First-principles data

1. low-cristobalite SiO2 (101) facet terminated by single silanols at 4.9/nm², C atom (in a molecule with no bond to the surface; bonded to 2 O and C) of intact adsorbed CF3COOH, at a coverage of 0.61/nm²: r2SCAN on r2SCAN+rVV10 geometries (remark: less sure, as electrons probably drifted into a level that the hole pulls down) atoms-in-molecules (AIM) charge on C with the core vacancy present and its charge counted 0.59 e, change in adsorbate Bader electron population from the ground state to the core-hole state (overestimates electron transfer) 0.12